monoclinic NbLaBa$_2$O$_6$ (C2/m, monoclinic) by HSEsol → computed smallest direct gap 4.666 eV
TiMo (Cmmm), at 4 GPa by PBE → volume 15.6 Å³/atom
WMoC (Pnc2) by r2SCAN → volume 12.5 Å³/atom
B2 MgAu, +3.6% axial strain in the [001] direction by SCAN (remark: without LO-TO splitting) → highest zone-center phonon frequency 216 cm-1
NaLiSe (P4/nmm) by PBEsol → volume 21.7 Å³/atom
cubic SiO$_2$ (Fd$\bar{3}$m, cubic), pressure: 1.5 GPa by GLLB-SC → mean electron effective mass 0.61 m_e; vs experiment: SiO2 (amorphous): electron mass = 0.5 m_e (film, tunnelling effective mass, thermally grown thin oxide, Fowler-Nordheim tunnelling)
rhombohedral Bi$_2$LiCsO$_6$ (R32, rhombohedral) by SevenNet-0+D3(BJ) (machine-learned potential) → lowest optical phonon at the zone centre (negative if imaginary) -211.1 cm⁻¹
trigonal Cu$_3$CsO$_2$ (P$\bar{3}$m1, trigonal) by HSE06 → computed band gap 2.84 eV